First-principles data

Al3PSb2 in I-4m2, -1.5% biaxial strain in the (001) plane by PBEsol+D3(BJ) → calculated smallest direct gap 0.737 eV
Ag2 S3 Si1 in Cc, -1% strain applied along the [010] axis by HSE06 → calculated smallest direct gap 2.510 eV, energy relative to the unstrained cell 0.409 meV/atom, uniaxial stress, positive in tension -0.603 GPa
Al2 Mg1 Se4 in I-42m, (001) in-plane biaxial strain of +3%, no out-of-plane cell relaxation by QSGW → calculated smallest direct gap 3.917 eV
As1 Se2 Tl1 in R3m by LC-ωPBE+SOC → calculated smallest direct gap 4.934 eV